First-principles data

formula & symmetry & method & λ$_{dip}$ (reflectance) [nm] & dip reflectance [%] \\
\hline
tetragonal CaNiCuP$_2$ & I-4m2 & r2SCAN & 540 & 38 \\
tetragonal Sr$_2$Pd$_4$SnBi$_3$ & P-4m2 & r²SCAN+rVV10 & 480 & 27 \\
RhPdAl4 & C2/m & r2SCAN & 520 & 47 \\
Ca2NiPt3As4 & P-4m2 & r2SCAN & 460 & 35 \\
hexagonal ScNi$_2$Sb & P6$_3$/mmc & r2SCAN & 470 & 39 \\
austenite (Fe) & - & r2SCAN & 420 & 47 \\
orthorhombic La$_3$Ru$_2$Sn$_2$ & Immm & r2SCAN & 500 & 44 \\
hexagonal YPd$_6$As$_4$ & P-6m2 & r2SCAN & 490 & 39 \\